Calculated properties

Task: estimate the r2SCAN result for IrLa₂O₆ (space group P2₁/c).
Answer: D_calc 7.12 g cm⁻³ and cohesion energy 6.03 eV per atom

Task: estimate the r²SCAN+rVV10 result for HgBrCl (space group Pnma).
Answer: D_calc 6.11 g cm⁻³, decomposition energy (negative if stable) 12 meV per atom and cohesion energy 1.86 eV per atom
In the lab, HgBrCl (phase not stated) shows a density of 5.72 g/cm³.

Q: What does r2SCAN give for Al₆Ni₃Co₂ (space group P4/mmm)?
A: The D_calc is 5.48 g cm⁻³, the decomposition energy (negative if stable) is 19 meV per atom, the cohesion energy is 4.68 eV per atom and the electronic DOS g(EF) is 0.28 per eV per atom.

Q: What does r2SCAN give for NiFeAs₂ (space group Pmma)?
A: The D_calc is 7.59 g cm⁻³, the decomposition energy (negative if stable) is 34 meV per atom, the cohesion energy is 3.94 eV per atom and the electronic DOS g(EF) is 0.54 per eV per atom.

Task: estimate the r2SCAN result for GaCo₄CuSe₆ (space group C222).
Answer: D_calc 5.47 g cm⁻³, decomposition energy (negative if stable) 5 meV per atom and cohesion energy 3.80 eV per atom

Q: What does r2SCAN give for InK₃P₂ (space group Ibam)?
A: The D_calc is 2.59 g cm⁻³, the decomposition energy (negative if stable) is -22 meV per atom and the cohesion energy is 2.50 eV per atom.
When InK3P2 (Ibam) is measured, the density is 2.58 g/cm³ (orthorhombic, X-ray density).

Task: estimate the r²SCAN+D4 result for CdIBr (space group R3m).
Answer: D_calc 5.36 g cm⁻³ and decomposition energy (negative if stable) 16 meV per atom

Task: estimate the r2SCAN result for NiScAs (space group R3m).
Answer: D_calc 6.28 g cm⁻³, decomposition energy (negative if stable) 35 meV per atom, cohesion energy 4.91 eV per atom and electronic DOS g(EF) 0.03 per eV per atom

Q: What does PBE give for Cr8NiZn (space group P4mm)?
A: The D_calc is 7.45 g cm⁻³, the decomposition energy (negative if stable) is 92 meV per atom, the cohesion energy is 3.84 eV per atom and the electronic DOS g(EF) is 0.43 per eV per atom.

Q: What does r2SCAN give for K2Cu3FeS4 (space group C222)?
A: The D_calc is 3.88 g cm⁻³, the decomposition energy (negative if stable) is -37 meV per atom and the cohesion energy is 3.80 eV per atom.

Q: What does r²SCAN+rVV10 give for WAg₂Se₄ (space group I-4)?
A: The D_calc is 6.63 g cm⁻³ and the cohesion energy is 3.83 eV per atom.

Task: estimate the r2SCAN result for Ni₂ThGe₂ (space group I4/mmm).
Answer: D_calc 9.81 g cm⁻³, cohesion energy 5.32 eV per atom and electronic DOS g(EF) 0.498 per eV per atom

Q: What does r2SCAN give for CsAu (caesium auride) (space group P6₃/mmc)?
A: The D_calc is 5.73 g cm⁻³ and the cohesion energy is 2.34 eV per atom.
Experiment gives CsAu (CsCl type, Pm-3m) a density of 7.065 g/cm³.

Task: estimate the PBE result for LiAl2B2 (space group R-3m).
Answer: D_calc 2.25 g cm⁻³, decomposition energy (negative if stable) 69 meV per atom, cohesion energy 4.28 eV per atom and electronic DOS g(EF) 0.25 per eV per atom

Q: What does r2SCAN give for BaLaSbO4 (space group I4mm)?
A: The D_calc is 5.97 g cm⁻³, the decomposition energy (negative if stable) is 197 meV per atom and the cohesion energy is 5.45 eV per atom.

Task: estimate the r2SCAN result for RuBa₂O₅ (space group P4/mmm).
Answer: D_calc 5.69 g cm⁻³, decomposition energy (negative if stable) 72 meV per atom, cohesion energy 5.17 eV per atom and electronic DOS g(EF) 0.12 per eV per atom

Q: What does r2SCAN give for SnHgNa₂ (space group P6₃/mmc)?
A: The D_calc is 5.58 g cm⁻³, the decomposition energy (negative if stable) is -27 meV per atom, the cohesion energy is 1.76 eV per atom and the electronic DOS g(EF) is 0.08 per eV per atom.

Q: What does r²SCAN+rVV10 give for MgAl2Te4 (space group I-4)?
A: The D_calc is 4.34 g cm⁻³ and the cohesion energy is 3.45 eV per atom.

Task: estimate the r²SCAN+rVV10 result for AlLiGeN₂ (space group P-3m1).
Answer: D_calc 3.82 g cm⁻³ and cohesion energy 4.50 eV per atom

Q: What does r2SCAN give for GeSi₂O₆ (space group I-42d)?
A: The D_calc is 2.75 g cm⁻³, the decomposition energy (negative if stable) is 45 meV per atom and the cohesion energy is 5.91 eV per atom.

Q: What does r²SCAN+rVV10 give for Cs₂Si₂S₅ (space group C2)?
A: The D_calc is 3.30 g cm⁻³, the decomposition energy (negative if stable) is 71 meV per atom and the cohesion energy is 4.09 eV per atom.

Q: What does r2SCAN give for Co₄Sc₃Si₄ (space group Immm) (spin polarisation off)?
A: The D_calc is 5.27 g cm⁻³, the cohesion energy is 5.20 eV per atom and the electronic DOS g(EF) is 0.57 per eV per atom.

Task: estimate the r2SCAN result for YbOsB2 (space group Pnma).
Answer: D_calc 13.32 g cm⁻³, decomposition energy (negative if stable) -30 meV per atom, cohesion energy 6.19 eV per atom and electronic DOS g(EF) 0.20 per eV per atom

Task: estimate the r²SCAN+rVV10 result for NbSiBr₈ (space group P-1) (spin polarisation off).
Answer: D_calc 3.70 g cm⁻³ and cohesion energy 3.29 eV per atom

Q: What does r2SCAN give for SnIrZrLi (space group F-43m)?
A: The D_calc is 10.09 g cm⁻³, the decomposition energy (negative if stable) is -128 meV per atom and the cohesion energy is 5.26 eV per atom.

Q: What does PBE give for HgTl₂O₂F₄ (space group Ccce)?
A: The D_calc is 8.93 g cm⁻³, the decomposition energy (negative if stable) is 36 meV per atom, the cohesion energy is 2.90 eV per atom and the electronic DOS g(EF) is 0.08 per eV per atom.

Q: What does r2SCAN give for Co₇Fe₆Y (space group R-3c)?
A: The D_calc is 7.67 g cm⁻³, the decomposition energy (negative if stable) is 118 meV per atom, the cohesion energy is 4.74 eV per atom and the electronic DOS g(EF) is 0.61 per eV per atom.

Task: estimate the r2SCAN result for ZrCu₂Na₂S₄ (space group C2/m).
Answer: D_calc 3.91 g cm⁻³, decomposition energy (negative if stable) 1 meV per atom and cohesion energy 4.27 eV per atom

Q: What does r²SCAN+rVV10 give for BiCaNa (space group P6₃/mmc)?
A: The D_calc is 5.12 g cm⁻³, the decomposition energy (negative if stable) is 11 meV per atom, the cohesion energy is 2.79 eV per atom and the electronic DOS g(EF) is 0.00 per eV per atom.

Task: estimate the r2SCAN result for Ni₂YBP₂ (space group I4/mmm).
Answer: D_calc 5.58 g cm⁻³, decomposition energy (negative if stable) 224 meV per atom, cohesion energy 5.13 eV per atom and electronic DOS g(EF) 0.21 per eV per atom

Task: estimate the r²SCAN+rVV10 result for BaZnOS (space group Cmcm).
Answer: D_calc 5.42 g cm⁻³, decomposition energy (negative if stable) -39 meV per atom and cohesion energy 4.55 eV per atom

Task: estimate the r²SCAN+rVV10 result for BaSeF (space group C2/m).
Answer: D_calc 5.33 g cm⁻³, decomposition energy (negative if stable) 23 meV per atom and cohesion energy 4.86 eV per atom